Simulation summary

DFT (PBEsol) gives Cu6Ag6RuCo3 (Pm, No. 6) a density of states within about 0.4 eV of the Fermi level of 0.699 states/eV per atom, a spin polarisation near the Fermi level of -45.81 %, a largest spin moment on one atom of 1.751 μB and an energy of mixing from Co2Ag3Cu3 and Ru2Ag3Cu3 in the R-3m structure of 1.724 meV/atom. HSE12 predicts that substitutional Ti on the Rh site (Ti_Rh) (12-fold site) in Al5Rh2 (P6_3/mmc, No. 194) (substitution level 1/8) has a density of states within about 0.4 eV of the Fermi level of 0.226 states/eV per atom.